- monoclinic CaRu2S5O [Cm, No. 8]: PBEsol crystallographic density D_x 4.817 g cm⁻³, mean nearest-neighbour distance 2.155 angstrom, unit cell dimension a 6.234 angstrom, lattice parameter b 10.42 angstrom, lattice parameter c 4.445 angstrom, lattice angle β of the conventional cell 91.97 °
- monoclinic iron sulfarsenide [P21/c, No. 14]: PET-OMAD-S (machine-learned potential) (remark: without LO-TO splitting) highest phonon wavenumber at q = 0 (without LO–TO splitting) 460 cm^-1
- monoclinic AlB3SbAs3 [Pm, No. 6]: r²SCAN formation energy 0.02 eV/atom
- tetragonal Ir2CoAl3 [P4/mmm, No. 123]: r2SCAN+rVV10 net spin moment 0.07 μB/atom